{"compound": "SnSe", "space_group": "P2_1/m, No. 11", "system": "-2% strain applied along the [100] axis", "method": "hybrid DFT (HSE06)", "mean electron mass [m_e]": 0.21}
{"compound": "CrRh2", "space_group": "I4/mmm", "method": "AM05", "density of states within about 0.2 eV of the Fermi level [states/eV per atom]": 1.017, "mean Fermi velocity [10⁵ m/s]": 4.350}